Simulation summary

[AM05] Zr3Ti5N4 (Amm2): density of states within about 0.4 eV of the Fermi energy = 0.534 states/eV per atom
[PBEsol] HfZrTaSe6, 2D sheet: density of states within about 0.4 eV of the Fermi energy = 0.326 states/eV per atom
[PBEsol] Fe3CoB4 (Imm2): density of states within about 0.4 eV of the Fermi energy = 0.650 states/eV per atom, spin polarisation in the vicinity of the Fermi level = -45.50 %, maximum local spin moment = 1.485 Bohr magnetons
[vdW-DF-C09] TaNb2N3 (Cm): density of states within about 0.4 eV of the Fermi energy = 0.105 states/eV per atom
[r2SCAN] LiTi3S6 (P-3m1), Zr substituting for Ti (site 1 of 2), 1 out of 12: density of states within about 0.4 eV of the Fermi energy = 0.334 states/eV per atom
[PBE] NbVGa6 (C2/m), neutral Ga vacancy (next to 8 Ga, 3 Nb and 1 V), 24-atom host supercell: density of states within about 0.4 eV of the Fermi energy = 0.396 states/eV per atom
[r2SCAN] Ca2Mg3Si (R-3m), Sb substituting for Si, 1 out of 4: density of states within about 0.4 eV of the Fermi energy = 0.563 states/eV per atom
[PBEsol] La3Al11 (C2/m), Ge substituting for Al (12-fold site), 1 in 22: density of states within about 0.4 eV of the Fermi energy = 0.408 states/eV per atom